Computed values

Task: estimate the rev-vdW-DF2 result for SiBr3 adsorbed on Mo(321) (remark: some starts fell apart, so it may be short-lived).
Answer: nearest-neighbour Br_ads–Mo_surf distance 2.68 Å and longest bromine-silicon bond length in the adsorbate 2.57 Å